DFT results

r2SCAN predicts that ThRuIn (space group C2/m) has a L* of 77, a colour parameter a* of -1, a b* coordinate in CIELAB colour space of 4 and a CIE 1976 a,b chroma of 4.

r2SCAN predicts that Mo6AlSn (space group Pm-3) has a L* of 82, a colour parameter a* of -1, a b* coordinate in CIELAB colour space of 2 and a CIE 1976 a,b chroma of 3.

r2SCAN predicts that Ca5Zn4Ga (space group P4/mmm) has a L* of 78, a colour parameter a* of -3, a b* coordinate in CIELAB colour space of -4 and a CIE 1976 a,b chroma of 5.

r2SCAN gives YPt2ZnGa (space group I-4m2) a L* of 79, a colour parameter a* of 11, a b* coordinate in CIELAB colour space of 16 and a CIE 1976 a,b chroma of 19.

r2SCAN predicts that LaSnS3 (space group Pnma) has a L* of 64, a colour parameter a* of -3, a b* coordinate in CIELAB colour space of 1 and a CIE 1976 a,b chroma of 3.

r2SCAN gives NbRh4Pt4 (space group I4/mmm) a L* of 85, a colour parameter a* of 2, a b* coordinate in CIELAB colour space of -3 and a CIE 1976 a,b chroma of 4.

r2SCAN predicts that FeCoRhPt (space group I-4m2) has a L* of 83, a colour parameter a* of -1, a b* coordinate in CIELAB colour space of -1 and a CIE 1976 a,b chroma of 1.

r2SCAN gives Sc4SbAs2Se (space group P2/m) a L* of 67, a colour parameter a* of 1, a b* coordinate in CIELAB colour space of -2 and a CIE 1976 a,b chroma of 2.